Calculated properties

Compound; Space group; System; Functional; Remark; Result
Ba2 Bi1 In1 S5; Cmc2_1, orthorhombic; K atom occupying a Ba lattice site, site 4a at 0 0.13 0.37; r²SCAN+rVV10 with HSE06 band edges; further charges may be stable; "(+1/−1) transition level above the valence band 0.25 eV; (+1/−1) transition level below the conduction band 2.02 eV"
Ag2SeO3; P21/c; N on O's site, site 4e at 0.31 0.22 0.81; DFT-HSE06; -; "(+1/0) donor level above the valence band 0.48 eV; (+1/0) donor level below the conduction band 2.86 eV; (0/−1) acceptor level above the valence band 1.27 eV; (0/−1) acceptor level below the conduction band 2.08 eV"
Sr2ZnWO6; P21/c; N on O's site, site 4e at 0.27 0.72 0.03; DD-RSH-CAM; The perfect crystal gains by a distortion that a defect or a carrier set off in another calculation, so it is probably unstable at 0 K, and these numbers are for the undistorted form; "(+3/+2) triple donor level above the valence band 1.96 eV; (+3/+2) triple donor level below the conduction band 3.89 eV"
As1 P1 Si1 Zn1; Cc, monoclinic; Si-site vacancy; r²SCAN with HSE06 band edges; further charges may be stable; "(−3/−4) transition level above the valence band 1.76 eV; (−3/−4) transition level below the conduction band 0.05 eV"